Computed values

Crystal & Space group & System & Method & Remark & Interatomic distance of the most elongated Pt-Al neighbor pair at 12% average linear strain [Å] & Interatomic distance of the most elongated Pt-Al neighbor pair at 14% average linear strain [Å] & Interatomic distance of the most elongated Pt-Al neighbor pair at 16% average linear strain [Å] & Interatomic distance of the most elongated Pt-Al neighbor pair at 18% average linear strain [Å] \\
\hline
PtAl2 & Fm-3m & fluorite-type structure, in hydrostatic tension & r2SCAN meta-GGA & past the first instability in r2SCAN & 2.861 & 2.912 & 2.963 & 3.014 \\